ThGeTe (space group I4/mmm) was studied in DFT (PBEsol) (remark: doubtful), where its density of states N(E) averaged over approximately E_F ± 0.4 eV equals 0.258 states/eV per atom.

Within PW91, an oxygen-for-nitrogen substitution (O_N) in rhombohedral CNVW (space group R3m) (25% O) is found to have a density of states N(E) averaged over approximately E_F ± 0.4 eV of 0.521 states/eV per atom.

Within DFT (r2SCAN), monoclinic Hf₄IrSi₈Ti₂Zr (space group Pm) is found to have a density of states N(E) averaged over approximately E_F ± 0.4 eV of 0.401 states/eV per atom.

Within DFT (PBE), neutral oxygen at an interstitial site (Oᵢ) in β-niobium subnitride (27-atom cell) is found to have a density of states N(E) averaged over approximately E_F ± 0.4 eV of 0.480 states/eV per atom.

Within optB88-vdW, a chlorine-for-sulfur substitution (Cl_S) (site 4 of 4) in orthorhombic Mo₃ReS₈ (space group Pmm2) (6.25% Cl) (remark: doubtful: the average over energy may be far from the value at the Fermi level itself, and can even change the other way) is found to have a density of states N(E) averaged over approximately E_F ± 0.4 eV of 0.358 states/eV per atom.

A silicon-for-germanium substitution (Si_Ge) in Cu2Sb-type manganese aluminum germanide (25% Si) was studied in DFT (r2SCAN), where its density of states N(E) averaged over approximately E_F ± 0.4 eV equals 0.334 states/eV per atom, its spin polarization around the Fermi energy equals 31.35 %, its net spin magnetisation per cell equals 9.284 μB and its largest local magnetic moment (spin contribution) equals 2.515 μB.

B2 CuY was studied in DFT (LDA), where its density of states N(E) averaged over approximately E_F ± 0.4 eV equals 0.735 states/eV per atom.

Within rev-vdW-DF2, orthorhombic MoTe₄W (space group Pmn2₁) is found to have a density of states N(E) averaged over approximately E_F ± 0.4 eV of 0.312 states/eV per atom.

A boron-for-nitrogen substitution (B_N) in trigonal CN₂Ti₃ (space group P-3m1) (25% B) was studied in LAK (remark: doubtful: the cell isn't fully relaxed), where its density of states N(E) averaged over approximately E_F ± 0.4 eV equals 0.336 states/eV per atom.

A silver-for-copper substitution (Ag_Cu) in tetragonal Al₄CuPt (space group P4/mmm) (1 in 4) was studied in SCAN, where its density of states N(E) averaged over approximately E_F ± 0.4 eV equals 0.331 states/eV per atom.

Within DFT (r2SCAN), a phosphorus-for-chlorine substitution (P_Cl) (site 2 of 5) in monoclinic heptascandium decachloride (space group C2/m) (1 in 20) is found to have a density of states N(E) averaged over approximately E_F ± 0.4 eV of 0.503 states/eV per atom.

Within SCAN, tetragonal Al₂Ru₄TaTi (space group P4/mmm) (remark: doubtful) is found to have a density of states N(E) averaged over approximately E_F ± 0.4 eV of 0.443 states/eV per atom.

Within DFT (PBEsol), a scandium-for-tantalum substitution (Sc_Ta) (site 1 of 4) in trigonal C₂SiTa (space group P3m1) (1 in 12) (remark: doubtful: the average over energy may be far from the value at the Fermi level itself, and can even change the other way) is found to have a density of states N(E) averaged over approximately E_F ± 0.4 eV of 0.242 states/eV per atom.

A neutral vacant gold site (Va_Au) in maldonite (Au₂Bi) (24-atom cell) was studied in rSCAN (remark: doubtful), where its density of states N(E) averaged over approximately E_F ± 0.4 eV equals 0.277 states/eV per atom.

Within DFT (PBE), Ba substituting for Sr in Sr2Pt5Cd5 (space group Amm2) (25% Ba) is found to have a density of states N(E) averaged over approximately E_F ± 0.4 eV of 0.406 states/eV per atom.

Within vdW-DF2, a silicon-for-germanium substitution (Si_Ge) (site 1 of 2) in orthorhombic Ge₂Ni₃Zn₃ (space group Pmm2) (25% Si) is found to have a density of states N(E) averaged over approximately E_F ± 0.4 eV of 0.407 states/eV per atom.